DFT results

gas-phase dissociative ionization e⁻ + SiF2(NHMe) → SiF(NHMe) + F⁺ + 2 e⁻ | B2GP-PLYP-D3(BJ)//ωB97X-D3(BJ) (remark: not checked against measurements) | thermochemical threshold at 0 K: 21.86 eV
reaction RhI3(g) + e⁻ → RhI2⁺(g, rearranged) + I⁻(g) + e⁻ | B2GP-PLYP-D3(BJ)//ωB97X-D3(BJ) (remark: not checked against measurements; a ground state's spin is unsure) | thermochemical threshold at 0 K: 7.95 eV